Calculated properties

Formula; Symmetry; Case; Functional; Remark; Result
W2Hf3C5; I-4m2; -; PET-MAD-S 1.6 (machine-learned potential); without LO-TO splitting; ω_max(Γ) 723 cm-1
Ti2P2As3I3; Cm; -; r²SCAN; -; computed energy band gap 0.00 eV
Mg3PAs; Pmm2; +3% equibiaxial strain in (010); r2SCAN+D3(BJ); -; computed energy band gap 1.75 eV
GaAlN2; P3m1; -1% equibiaxial strain in (0001); GGA-PBE; -; static k value 9.5
ZnSnO3; R32; -1% equibiaxial strain in (0001); rigid-ion Morse (force field); -; V/N 11.0 Å3/atom
GeSb2Te4; I-4m2; under an applied pressure of 1 GPa; LDA; -; V/N 29.9 Å3/atom
MnFe2Ni9; Cmmm; +1.6% biaxial strain in the (001) plane; LDA; -; magnetic moment per atom 1.20 Bohr magnetons per atom
Pt3Ag; Cmmm; -; GGA-PBEsol; doubtful; average Fermi velocity 4.577 10⁵ m/s